Computed values

ωB97M-V//PBE0-D3(BJ) gives gaseous CrBr3 an energy of the broken-symmetry doublet relative to the quartet of 93.7 kJ/mol. ωB97M-V//PBE0-D3(BJ) predicts that gaseous Mo(acac)3 (acac: acetylacetonate) has an energy of the broken-symmetry doublet relative to the quartet of 63.4 kJ/mol. PBE0-D3(BJ) gives gaseous Ti(NMe2) an energy of the broken-symmetry doublet relative to the quartet of 36.6 kJ/mol. ωB97M-V//PBE0-D3(BJ) predicts that gaseous TiCl has an energy of the broken-symmetry doublet relative to the quartet of 30.3 kJ/mol.